crystal & system & method & remark & result \\
\hline
native oxide of molybdenum, modeled as amorphous MoO3 with 4.1 OH per nm² & reaction O-H* + HfI4 → O-HfI3* + HI, 1.46 nm² periodic slab model & rev-vdW-DF2//r²SCAN+rVV10 & r2SCAN+rVV10 missed its lab check on barriers; one patch of a glass that a learned potential made & TS energy relative to separated reactants -0.61 eV \\
dissociative ionization of gaseous Ir(O2CH)3 by electron impact to give Ir(O2CH)2, rearranged O2CH⁺ and 2 outgoing electrons & - & PBE0-D3(BJ)//ωB97X-D3(BJ) & not checked against measurements & Eth (thermochemical, 0 K) 10.92 eV \\
gas-phase I-loss channel [HOI]⁺ → [OH]⁺ + I & - & ωB97M-V//ωB97X-D3(BJ) & not checked against measurements & ΔE_diss(0 K) 5.24 eV \\
CH3CC adsorbed on Al-terminated γ-TiAl(110) & - & r²SCAN+rVV10//rev-vdW-DF2 & the same calculation in rev-vdW-DF2 missed its lab check; the slab's lower magnetic state isn't used & E_form using CH4 gas and H2 gas as references 2.94 eV \\